According to PBE, a Pb dopant on an Al site (Pb_{Al}) in tetragonal TaAlBa2O6 in P4/mmm (on 1 of 4 sublattice sites) has a lattice parameter along the a axis of 4.057 Å, a unit-cell edge length c of 8.721 Å, an average of the 6 shortest interatomic distances from the doping site of 2.339 Å and a ΔV_atom/V_atom of 9.101 %.

According to mBJ, Sr2TiSnO6 in Fm-3m has a calculated band gap Eg of 3.56 eV.